MoBa$_{3}$O$_{6}$ (P2$_{1}$/c) was studied in DFT (r2SCAN), where its bulk modulus equals 103 GPa.
Within DFT (r2SCAN), Zn$_{3}$Pt$_{2}$Sr$_{4}$ (C2/m) is found to have a mean Bader basin volume (Sr) of 25.4 Å³, a mean Bader basin volume (Pt) of 31.5 Å³ and a mean Bader basin volume (Zn) of 26.9 Å³.
Within r²SCAN+rVV10, NbTl$_{2}$CsBr$_{8}$ (P2/m) is found to have a mean electron mass of 2.20 m_e.
Within DFT (r2SCAN), Al$_{2}$Pb$_{2}$Si$_{2}$O$_{9}$ (Pbcn) is found to have an electron density of states mass of 0.72 m_e, an effective density of conduction states at 300 K of 1.5e+19 per cm³, a distance to the next conduction band of 0.20 eV, a hole mass of 3.4 m_e, a hole density of states mass of 4.4 m_e and an effective density of valence states at 300 K of 2.3e+20 per cm³.
Within GW (G0W0@r²SCAN), AgBaTeF (P4/nmm) is found to have a calculated least direct gap of 2.82 eV, a quasiparticle weight at valence top of 0.79, a quasiparticle weight at conduction bottom of 0.81, a calculated band gap with spin-orbit coupling of 2.61 eV and a calculated least direct gap with spin-orbit coupling of 2.61 eV.
Within DFT (r2SCAN), Sr3CaMg2 (P4/mmm) is found to have an interband ε2 (3 eV) of 3.8 and an interband ε2 (5 eV) of 1.6.
Within DFT (r2SCAN), Ga$_{2}$PtSrGe (Imm2) is found to have a quadrupole coupling size (Ge) of 13.3 MHz and a highest NQR line (Ge) of 2.04 MHz.
SrRbCs$_{2}$Br$_{5}$ (Immm) was studied in r²SCAN+rVV10 shifted to the HSE06 gap, where its refractive index at 589 nm (along a) equals 1.65, its refractive index at 589 nm (along b) equals 1.64 and its refractive index at 589 nm (along c) equals 1.66.